We ran DFT-PBEsol on InAlTe2 (R3m) and found that its formation energy is -0.30 eV/atom.

We ran r2SCAN+rVV10+SOC on TaSnTiS₆ (Cm, #8) and found that its formation energy is -1.12 eV/atom.

We ran DFT-PBEsol on Cu₁₀Zr₅Hf (I4/mmm, #139) and found that its formation energy is -0.13 eV/atom.

When PdPtSi₂ (Pmc2₁, #26) is calculated with DFT-PBEsol, the formation energy is -0.68 eV/atom.